DFT results

Crystal  Symmetry  Case  Functional  Remark  Result
gaseous WClBr3  -  name: tribromochlorotungsten  B2GP-PLYP-D3(BJ)//ωB97X-D3(BJ)  the singlet is spin-contaminated, so the true gap is probably about twice this  singlet–triplet electronic energy gap (ES − ET) 0.32 eV
Mo₃Al₈  C2/m  single Al self-diffusion hop by the vacancy mechanism, 2.65 Å jump with fractional vector -0.04, -0.5, 0.18, from the 4i Al site whose nearest neighbor is Al at 2.65 Å to an equivalent one, cell with β = 101°  LAK + a wind-force scattering model  the same calculation in r2SCAN missed its lab check; the scattering model may not suit this case; may be far off, as the crystal has few carriers; the calculated sign isn't robust; its sign is often wrong in transition metals  wind effective charge–resistivity product K for current along the hop direction (negative if the atom is pushed with the electrons) -722 μΩ·cm
amorphous In-Al-O (In:Al = 2:1)  -  -  HSE06  a learned potential made the glass; not checked against measurements  average conduction-band electron effective mass 0.284 m0
4H-silicon carbide  P6₃mc  manganese incorporated on the silicon sublattice (Mn_Si), on the hexagonal site of Si, net spin 2 μB at charge +1 and 3 μB at charge 0  r2SCAN  such values missed their lab check  photoluminescence linewidth at 0 K for recombination of a conduction-band electron with the defect in charge state +1 0.40 eV; emission FWHM at 0 K for hole capture in charge state 0 0.38 eV
gas-phase ion-pair formation e⁻ + Fe(CO)4(NCMe) → Fe(CO)3(NCMe)⁻ + CO⁺ + e⁻  -  NCMe: acetonitrile  ωB97M-V//ωB97X-D3(BJ)  not checked against measurements; the double hybrid and the other functionals disagree  thermochemical onset at 0 K 14.63 eV
NH₂OH-induced Ti-O bond rupture in the Ti(OH)₃-OTi(OH)₃ cluster model of TiO₂ in aqueous media with the reagent's O as the donor atom  -  3 further explicit waters, etchant at 1 mol/L, direct path with no adduct  B3LYP-D4/C-PCM  this method missed its lab check; rough, as its top isn't a saddle; a lower path may exist; the metal has fewer neighbors than in many solids, so may react far more easily than its film; the metal may hold too few waters; ωB97M-V's barriers on metals are below measured ones; forms with a further bridge, which can be much lower, were left out  Gibbs energy change at 25 °C on going from the structure at the foot of the ωB97M-V barrier to the one at its top 32.3 kJ/mol
β-Si₃N₄(0001) slab carrying 6.0 OH and 6.0 NH surface groups per nm²  -  bis(tert-butylimido)bis(dimethylamido)molybdenum adsorbed, 1.50 nm² cell, gas at 10 Pa  transition-state theory on r2SCAN+rVV10  not checked against measurements; the slab has a lower form  log10(θ) at adsorption-desorption equilibrium for the intact molecule, 250 °C, reactions ignored -6.3
anatase cell of 8 TiO₂ units with 1 Gd and 1 Ta occupying Ti positions  -  lowest arrangement found, stress-free, space group P1  r2SCAN+rVV10  not checked against measurements  ⟨Ti–X⟩ bond length 1.938 Å; shortest Ti–X bond (X = any bonded atom) 1.785 Å; effective number of nearest neighbors around Ti 5.7; maximum deviation of titanium from its ideal crystallographic position 0.32 Å; ⟨Gd–X⟩ bond length 2.242 Å; shortest Gd–X bond (X = any bonded atom) 2.162 Å